- amorphous InGaZnO4 cooled from the melt at 3 K/ps, O atom (bonded to 3 In and 1 Zn; 3.18 Å from the defect) at an O vacancy holding one H (charge +1; as H on metal; the missing O was bonded to 1 In, 1 Ga and 1 Zn; nearest metals In at 1.7 Å, Ga at 2.1 Å, Zn at 2.2 Å, Zn at 2.8 Å and Ga at 3.0 Å): r²SCAN (remark: such values missed their lab check; a learned potential made the glass) ¹⁷O QCC (C_Q) -1.65 MHz, quadrupolar asymmetry 0.61
- α-cristobalite SiO2(101) with 4.9 Q³ silanols/nm², adsorbed product of the step O-Si(nPr)Cl2* + H → O-Si(nPr)Cl* + HCl (earlier: Si(nPr)Cl3 binds at O-H and loses Cl as HCl), coverage = 0.61/nm2: r2SCAN on r2SCAN+rVV10 geometries (remark: the product may have lower forms) vacuum level with the adsorbate relative to that of the adsorbate-free surface -0.13 eV
- one N atom replacing one O atom in amorphous In-Ga-Zn oxide (In:Ga:Zn atomic ratio 4:1:1), O site, d(O–In) = 2.05, 2.18, 2.26, 2.46 Å in the pristine structure: r²SCAN (remark: a learned potential made the glass; not checked against measurements, and a related check on crystals missed; a single hole may be bound too weakly; one site in one model) (0/1+) level's depth below the conduction band minimum 0.38 eV, (1−/0) level's depth below the conduction band minimum -0.09 eV, (0/1+) level relative to the valence band maximum 0.77 eV, (1−/0) level relative to the valence band maximum 1.24 eV
- 2,3-dimethyl-1,3-butadiene adsorbed on bare Cu(111), non-dissociative adsorption, θ = 1.14 nm⁻²: rev-vdW-DF2 (remark: the same calculation in r2SCAN+rVV10 missed its lab check) ΔE_ads (negative means binding) -0.71 eV
- gaseous RuClBr, name: bromochlororuthenium: ωB97X-D3(BJ) harmonic frequency 1 of 4 (lowest to highest) 54 cm⁻¹, harmonic frequency 2 of 4 (lowest to highest) 56 cm⁻¹, harmonic frequency 3 of 4 (lowest to highest) 269 cm⁻¹, harmonic frequency 4 of 4 (lowest to highest) 408 cm⁻¹
- shorted capacitor of polar (Pca21) Hf0.5Zr0.5O2 (001) on W(110) and under Mo(110), 8 cation planes thick, ordered alloy, bcc W and bcc Mo strained to fit the film, abrupt single-domain model, polarization counted from cubic fluorite, at the bottom electrode: PBEsol with a finer k-mesh on r2SCAN+rVV10 geometries (remark: the same calculation in r2SCAN+rVV10 missed its lab check; sensitive to the k-mesh; includes any change in the interface's bonding) n-type Schottky barrier for P away from the electrode relative to P toward it -0.30 eV
- O interstitial in amorphous In-Ga-Zn-O (In:Ga:Zn = 1:1:4): HISS (remark: a learned potential made the glass; not checked against measurements, and a related check on crystals missed) standard deviation of the (0/-2) charge transition level over sites 0.31 eV, standard deviation of ε(0/-2) − E_VBM across sites 0.29 eV
- gas-phase reaction SnCl4(NCMe) → SnCl4 + MeCN, NCMe: acetonitrile: ωB97M(2)//PBE0-D3(BJ) (remark: not checked against measurements) bond strength as the dissociation enthalpy at T = 298 K 24.9 kJ/mol
- GaAs(100)-(2×2), ending in As-S pairs, band of the As-S stretch of S bonded to As and two Ga (mixed with the symmetric Ga-S stretch of S bonded to As and two Ga; one mode per cell), 1.3 nm² per periodic cell: r2SCAN+rVV10 avg. bond length (stretching bonds) 2.358 angstrom, bond-parallel Cartesian force constant k∥ between the two bonded atoms 5.8 eV/Å², assigned motion's contribution to the vibrational band 59 %
- alpha-Al2O3 (space group R-3c), Mg on Al's site next to a vacancy of O, charge 0, spin 1/2, about C1 symmetry, nucleus: Mg with 5 O at 1.94 to 2.08 Å, part of the defect, 3.28 Å from the atom with the most spin: PBEsol on HSE06 geometries magnesium-25 quadrupole coupling constant eQV_zz/h 12.6 MHz, site spin magnetisation (Voronoi-cell integration) 0.170 electrons
- non-crystalline In2O3, metal atom (of those within 4 Å) whose 1s level changes most at interstitial H (charge +1): r2SCAN ΔSCF (remark: not checked against measurements; a learned potential made the glass; without the cell's charged background, about 0.2 eV higher per unit of positive charge; some sites aren't minima in HSE06; some sites include a lasting rearrangement of the glass) In 3d ⟨ΔEb⟩ over 16 In sites (zero at the mean In binding energy of the film without defects) 0.27 eV, minimum In 3d core-level shift (CLS) across 16 In sites, referenced to the mean In binding energy in the defect-free film -0.13 eV, highest In 3d core-level shift among 16 In sites, relative to the mean In 3d binding energy of the defect-free film 0.86 eV, site-averaged In 3d CLS in 5-fold oxygen coordination (8 sites, site BE minus mean In BE in the defect-free film) 0.31 eV, site-averaged In 3d CLS in 6-fold oxygen coordination (7 sites, site BE minus mean In BE in the defect-free film) 0.13 eV
- a-InGaZnO (In:Ga:Zn = 1:4:1), O atom (bonded to 1 In and 2 Ga; 3.60 Å from the defect) at interstitial H (charge -1; as H on metal; nearest metals Zn at 1.6 Å, Ga at 1.8 Å, Ga at 2.7 Å, Ga at 3.4 Å and Ga at 3.4 Å): LAK on r2SCAN geometries (remark: such values missed their lab check; a learned potential made the glass; usually not the lowest form at this charge) ¹⁷O QCC (C_Q) 3.84 MHz
- B-tantalum pentoxide, Sb atom occupying a Ta lattice site (Sb_Ta): r²SCAN Bader charge on Sb for defect charge state q = 0 3.16 e, Bader charge on Sb for defect charge state q = -2 2.17 e
- a-InGaZnO (In:Ga:Zn = 1:3:2), O atom (neighbours Ga at 1.93 Å (which has 4 O), Zn at 1.99 Å (4 O), Zn at 2.01 Å (4 O), In at 2.32 Å (5 O)), quenched structure 1, no defects, broadening of 1 eV, energy axis shifted so the ZnO peak matches experiment: r2SCAN with half a core hole (remark: not checked against measurements; a learned potential made the glass) X-ray absorption cross-section σ at O K-edge peak 1 of 3 1.34 Mb, O K-edge XANES peak height (absolute cross section, 2nd of 3 peaks) 0.69 Mb, O K-edge absorption cross section at the 3rd of 3 peaks 0.51 Mb
- amorphous Si3N4 with 4.3 F and 4.3 NH per nm², etch step (*N)SiF3 + HF(g) + HF(g) → *NH + HF(g) + SiF4(g) (HF breaking the last Si-N back bond, with a second HF as the proton's relay; once the site has reacted with 2 HF), at the Si that starts bonded to F at 1.57, F at 1.57, F at 1.58 and N at 1.68 Å, whose 1.68 Å bond breaks, 1.16 nm² cell: HSE06-D3(BJ)//r2SCAN+rVV10 (remark: r2SCAN+rVV10 missed its lab check on barriers; a higher saddle may lie on the way; a lower adsorbed state, with the proton already passed, may exist; its edge-sharing tetrahedra may be unusually reactive; one patch of a glass that a learned potential made; one site of one small amorphous model; the reference surface relaxed to a lower form; the surface is metastable, as it has a lower form) ΔE‡ relative to the adsorbed reactants 1.12 eV
- Mo(110)/bcc-Ta(110) (coincidence interface, interfacial solute: Mn), substituting on the most open Mo site, one solute atom per 0.63 nm², matched at 9:8 surface cells, rotated by 19.5°, Ta strained by 1.1% and 1.1%: r²SCAN (remark: not checked against measurements; an idealized interface, with no sites tried inside the Ta; an atom of the conductor has entered the other material) solute segregation energy, referenced to a substitutional site in bulk Mo (negative values favour segregation) -0.21 eV
- diamond cubic silicon, In–vacancy pair (In_Si–V_Si), charge 0, spin 1/2, about C2h symmetry, nucleus: Si with 4 Si at 2.35 to 2.36 Å, 3.91 Å from the atom with the most spin, mean of 4 alike: HSE (remark: sensitive to the k-mesh) site spin magnetisation (Voronoi-cell integration) 0.019 electrons, l = 0 projected spin population in the atom's PAW sphere 0.001 electrons, p-projected spin magnetization within the atom's PAW sphere 0.008 electrons, d-orbital spin population in the atom's PAW sphere 0.001 electrons
- amorphous ternary oxide containing gallium and zinc in a mole ratio of 1 to 2, Zn atom (bonded to 4 O; 3.36 Å from the defect) at interstitial H (charge +1; as a hydroxyl; nearest metals Zn at 2.5 Å, Zn at 2.7 Å, Zn at 2.8 Å, Ga at 2.8 Å and Ga at 3.1 Å): r²SCAN (remark: not checked against measurements; a learned potential made the glass; includes a lasting rearrangement of the glass; without the cell's charged background, about 0.2 eV higher per unit of positive charge; with the core hole its sign may differ) ΔEB(Zn 1s, initial state) with respect to the pristine-film Zn average -0.22 eV, initial-state zinc 1s core-electron binding energy minus that of the same atom without the defect -0.03 eV
- amorphous ternary oxide containing gallium and zinc in a mole ratio of 2 to 1, O atom (bonded to 3 Ga; 2.68 Å from the defect) at interstitial H (charge -1; as H on metal; nearest metals Ga at 1.7 Å, Ga at 1.8 Å, Ga at 3.2 Å, Ga at 3.3 Å and Ga at 3.6 Å): r²SCAN (remark: not checked against measurements; a learned potential made the glass; usually not the lowest form at this charge; includes a lasting rearrangement of the glass; without the cell's charged background, about 0.2 eV higher per unit of positive charge; with the core hole its sign may differ) ΔEB(O 1s, initial state) with respect to the pristine-film O average 0.38 eV, initial-state oxygen 1s core-electron binding energy minus that of the same atom without the defect 0.36 eV
- zinc-blende GeSi (space group F-43m), Mn on Si's site, ordered model, neutral, 3 unpaired electrons, 1e20 defects/cm³: r2SCAN + T-matrix and Boltzmann transport (remark: this method missed its lab check; leaves out scattering by the defect's spin or reorientation; rough, as its electronic state depends on the k-points; the real, disordered material conducts heat much less well; sensitive to a small gap between the defect's levels) lattice thermal conductivity at 300 K with defect scattering from the mass difference only 109 W/m-K, LTC at 300 K with the defect modelled solely by changes in interatomic force constants 29.3 W/m-K
- Ru (space group P63/mmc), Al on Ru's site at the I2 stacking fault on (0001): r²SCAN (remark: not checked against measurements; the reference site may not be converged) ΔE_seg (site adjacent to the fault plane, nearest position, negative = segregation favored) -0.413 eV
- isolated neutral He–Ne atom pair, zero of energy at infinitely separated atoms, lowest electronic state obtained: scalar-relativistic CCSD(T) (remark: the same calculation in r2SCAN missed its lab check on noble gases' repulsion below 80 eV) V(r = 0.6 Å) 44.07 eV, V(r = 0.7 Å) 32.03 eV, V(r = 0.8 Å) 22.78 eV, V(r = 0.9 Å) 15.60 eV, V(r = 1 Å) 10.42 eV, V(r = 1.1 Å) 6.872 eV
- Ge2Si≡Si• center near the interface of HfO2/SiO2 with Si0.75Ge0.25(001) coherently strained to Si, 0.6 Å into the Si0.75Ge0.25 from interface 4, the lower (001) face of Si0.75Ge0.25 against SiO2, total charge 0, reaction: Si• + HCl → Si-Cl + H: RPBE (remark: one path at one site in one model; a route with other bond changes is lower; the released atom ends up bonded, not free; not checked against measurements) Ea (forward) 0.31 eV, barrier height for the reverse reaction 0.71 eV
- a free-standing (11-20) film of 8 cation layers cut from wurtzite (P63mc) AlN, bare: r2SCAN+rVV10 (remark: the same calculation in HSE06 missed its lab check; the k-mesh can miss a band edge) ionisation energy from the bulk band edge (mean of both faces) 6.25 eV